DFT results

non-crystalline In–Ga–Zn oxide with [In]:[Ga]:[Zn] = 2:1:1, O atom (bonded to 2 In and 2 Zn; 2.58 Å from the defect) at an O vacancy (charge +2; the missing O was bonded to 3 In and 1 Zn; nearest metals Zn at 2.1 Å, In at 2.2 Å, In at 2.8 Å, In at 2.9 Å and Ga at 3.1 Å); DFT-r2SCAN (remark: such values missed their lab check; a learned potential made the glass; includes a lasting rearrangement of the glass); electric quadrupole coupling constant C_Q of the O-17 nucleus -1.96 MHz; electric field gradient asymmetry parameter 0.69
non-crystalline In–Ga–Zn oxide with [In]:[Ga]:[Zn] = 3:1:1, O atom (bonded to 3 In and 1 Zn; 2.86 Å from the defect) at an O vacancy (charge +2; the missing O was bonded to 3 In and 1 Ga; nearest metals Ga at 2.1 Å, In at 2.5 Å, In at 2.5 Å, In at 2.7 Å and In at 3.3 Å); LAK on r²SCAN geometries (remark: such values missed their lab check; a learned potential made the glass); electric quadrupole coupling constant C_Q of the O-17 nucleus 1.94 MHz
non-crystalline In–Ga–Zn oxide with [In]:[Ga]:[Zn] = 3:1:2, O atom (bonded to 2 In, 1 Ga and 1 Zn; 3.17 Å from the defect) at an O vacancy (charge 0; the missing O was bonded to 2 In and 1 Ga; nearest metals In at 1.7 Å, In at 1.9 Å, Ga at 2.3 Å, In at 3.3 Å and In at 3.7 Å); LAK on r²SCAN geometries (remark: such values missed their lab check; a learned potential made the glass; it may ionize in a larger cell; the sign means little, as η is near 1); electric quadrupole coupling constant C_Q of the O-17 nucleus -4.47 MHz
indium zinc oxide (amorphous, 1 In per 3 Zn), O atom (bonded to 1 In and 4 Zn; 3.90 Å from the defect) at interstitial H (charge +1; as a hydroxyl; nearest metals Zn at 2.3 Å, Zn at 2.4 Å, Zn at 2.4 Å, Zn at 2.6 Å and Zn at 2.6 Å); DFT-r2SCAN (remark: such values missed their lab check; a learned potential made the glass); electric quadrupole coupling constant C_Q of the O-17 nucleus -2.01 MHz; electric field gradient asymmetry parameter 0.43
non-crystalline In–Ga–Zn oxide with [In]:[Ga]:[Zn] = 1:1:4, O atom (bonded to 1 In and 3 Zn; 3.12 Å from the defect) at interstitial H (charge -1; as a hydroxyl; nearest metals Zn at 2.2 Å, Zn at 2.7 Å, In at 2.7 Å, Zn at 2.7 Å and Zn at 2.8 Å); HSE06 on r²SCAN geometries (remark: such values missed their lab check; a learned potential made the glass; it may ionize in a larger cell; metals trap two of the electrons, and in HSE06 such forms are almost never as stable as charge +1); electric quadrupole coupling constant C_Q of the O-17 nucleus 3.46 MHz
underdense amorphous InGaZnO4 of density 5.24 g/cm³, O atom (neighbours Ga at 1.87 Å (which has 4 O), In at 2.06 Å (4 O), Zn at 2.14 Å (4 O); 2.46 Å from the defect) at an O vacancy (charge +2; the missing O was bonded to 2 Ga and 1 Zn; nearest metals Zn at 1.7 Å, Ga at 2.6 Å, Ga at 2.8 Å, Ga at 3.6 Å and Ga at 3.7 Å); DFT-r2SCAN (remark: such values missed their lab check; a learned potential made the glass; includes a lasting rearrangement of the glass); electric quadrupole coupling constant C_Q of the O-17 nucleus 7.07 MHz; electric field gradient asymmetry parameter 0.28
indium zinc oxide (amorphous, 1 In per 1 Zn), O atom (bonded to 3 In and 1 Zn; 2.61 Å from the defect) at an O vacancy holding two H (charge 0; as two H on metals; the missing O was bonded to 3 In and 1 Zn; nearest metals Zn at 1.9 Å, In at 2.1 Å, In at 2.2 Å, In at 2.7 Å and Zn at 3.2 Å); HSE06 on r²SCAN geometries (remark: such values missed their lab check; a learned potential made the glass); electric quadrupole coupling constant C_Q of the O-17 nucleus 2.82 MHz
non-crystalline In–Ga–Zn oxide with [In]:[Ga]:[Zn] = 2:2:1, O atom (bonded to 2 In and 1 Ga; 3.76 Å from the defect) at interstitial H (charge -1; as H on metal; nearest metals In at 1.7 Å, Ga at 2.5 Å, Ga at 2.6 Å, Ga at 3.3 Å and Ga at 3.3 Å); DFT-r2SCAN (remark: such values missed their lab check; a learned potential made the glass; the structure isn't a minimum in HSE06; usually not the lowest form at this charge); electric quadrupole coupling constant C_Q of the O-17 nucleus 4.54 MHz; electric field gradient asymmetry parameter 0.35
non-crystalline In–Ga–Zn oxide with [In]:[Ga]:[Zn] = 10:1:1, O atom (bonded to 3 In and 1 Zn; 3.27 Å from the defect) at an O vacancy holding one H (charge +1; as H on metal; the missing O was bonded to 3 In; nearest metals In at 2.1 Å, In at 2.3 Å, In at 2.4 Å, In at 2.9 Å and Zn at 3.2 Å); DFT-r2SCAN (remark: such values missed their lab check; a learned potential made the glass); electric quadrupole coupling constant C_Q of the O-17 nucleus -2.89 MHz; electric field gradient asymmetry parameter 0.53
non-crystalline In–Ga–Zn oxide with [In]:[Ga]:[Zn] = 4:1:1, O atom (bonded to 3 In and 1 Ga at 1.94 to 2.25 Å), quenched structure 1, no defects; HSE06 on r²SCAN geometries (remark: such values missed their lab check; a learned potential made the glass); electric quadrupole coupling constant C_Q of the O-17 nucleus 1.73 MHz
amorphous Ga2O3, O atom (bonded to 3 Ga; 2.32 Å from the defect) at an O vacancy holding two H (charge 0; as two H on metals; the missing O was bonded to 3 Ga; nearest metals Ga at 1.7 Å, Ga at 1.9 Å, Ga at 2.1 Å, Ga at 2.9 Å and Ga at 3.2 Å); LAK on r²SCAN geometries (remark: such values missed their lab check; a learned potential made the glass); electric quadrupole coupling constant C_Q of the O-17 nucleus 5.42 MHz
non-crystalline In–Ga–Zn oxide with [In]:[Ga]:[Zn] = 1:3:2, O atom (bonded to 1 In, 1 Ga and 1 Zn; 3.52 Å from the defect) at interstitial H (charge -1; as a hydroxyl; nearest metals Ga at 2.4 Å, Ga at 2.5 Å, Zn at 2.6 Å, Zn at 2.7 Å and In at 2.8 Å); HSE06 on r²SCAN geometries (remark: such values missed their lab check; a learned potential made the glass; metals trap two of the electrons, and in HSE06 such forms are almost never as stable as charge +1); electric quadrupole coupling constant C_Q of the O-17 nucleus 4.53 MHz
amorphous In-Ga oxide (In:Ga = 3:1), O atom (bonded to 3 In and 1 Ga; 3.83 Å from the defect) at interstitial H (charge +1; as a hydroxyl; nearest metals In at 2.8 Å, Ga at 2.9 Å, In at 2.9 Å, In at 3.1 Å and In at 3.1 Å); LAK on r²SCAN geometries (remark: such values missed their lab check; a learned potential made the glass; includes a lasting rearrangement of the glass); electric quadrupole coupling constant C_Q of the O-17 nucleus -2.24 MHz
amorphous In-Ga-Zn oxide (In:Ga:Zn = 1:2:1), O atom (bonded to 2 Ga and 1 Zn; 3.10 Å from the defect) at an O vacancy holding one H (charge -1; as H on metal; the missing O was bonded to 1 In and 2 Ga; nearest metals Ga at 1.9 Å, In at 2.5 Å, Ga at 2.7 Å, In at 3.0 Å and In at 3.6 Å); DFT-r2SCAN (remark: such values missed their lab check; a learned potential made the glass; metals trap two of the electrons, and in HSE06 such forms are almost never as stable as charge +1; includes a lasting rearrangement of the glass); electric quadrupole coupling constant C_Q of the O-17 nucleus 5.38 MHz; electric field gradient asymmetry parameter 0.85
indium gallium oxide (amorphous, 2 In per 1 Ga), O atom (neighbours Ga at 1.88 Å (which has 5 O), Ga at 2.04 Å (5 O), In at 2.15 Å (6 O); 2.49 Å from the defect) at an O vacancy (charge 0; the missing O was bonded to 1 In and 2 Ga; nearest metals Ga at 2.0 Å, In at 2.1 Å, Ga at 2.3 Å, In at 2.4 Å and In at 3.2 Å); DFT-r2SCAN (remark: such values missed their lab check; a learned potential made the glass); electric quadrupole coupling constant C_Q of the O-17 nucleus 2.26 MHz; electric field gradient asymmetry parameter 0.21
non-crystalline In–Ga–Zn oxide with [In]:[Ga]:[Zn] = 2:1:3, O atom (bonded to 1 In and 3 Zn; 3.16 Å from the defect) at interstitial H (charge -1; as H on metal; nearest metals Zn at 1.6 Å, Zn at 1.7 Å, In at 2.9 Å, In at 3.1 Å and Zn at 3.3 Å); HSE06 on r²SCAN geometries (remark: such values missed their lab check; a learned potential made the glass; usually not the lowest form at this charge); electric quadrupole coupling constant C_Q of the O-17 nucleus -1.44 MHz